Calculated properties

Crystal, Symmetry, Case, Method, Result
WNbSi, "Pmmn, orthorhombic", -, r2SCAN meta-GGA, "near-Fermi-level density of states (DOS, window half-width ≈ 0.2 eV) 0.476 states/eV per atom; Drude ħω_p (rms average over x, y and z) 4.130 eV; orientation-averaged ρλ product 14.13 10⁻¹⁶ Ω m²"
CdPbAs2, P-4m2, -, DFT (PBEsol), mean atomic volume 29.5 Å³ per atom
B20 CoSi, "P213, cubic", -1.5% strain applied along the [111] axis, GFN1-xTB (tight binding), E_strained − E_unstrained 1.515 meV per atom; axial stress under uniaxial loading (tensile positive) -2.816 GPa
Ba2HgTe2F2, P-4m2, -, PBE0, incompressibility 41 GPa